Calculated properties

r2SCAN run on Cs2SnBrI3 in Immm, orthorhombic, neutral missing Sn atom, 35-site supercell finished: mean outward relaxation of the nearest neighbours around the defect = 0.138 Å, max. displacement of host atoms = 0.347 Å
PBEsol run on Rb2NaMnH6 in P-3m1, trigonal, neutral missing Rb atom, 60-site supercell finished: net spin magnetization integrated over the cell = 13 μ_B
HSE06 run on Sc3TiN4 in Cmmm, C substituting for N (next to 5 Sc and 1 Ti), 1 in 16 finished: DOS within ~0.4 eV of EF = 0.131 states/eV per atom
r2SCAN+D3(BJ) run on PbMn2I6 in C2/m, monoclinic, neutral missing I atom (next to 1 Mn and 2 Pb), 36-site supercell finished: net spin magnetization integrated over the cell = 41 μ_B, highest spin magnetic moment among all atomic sites = 4.650 μ_B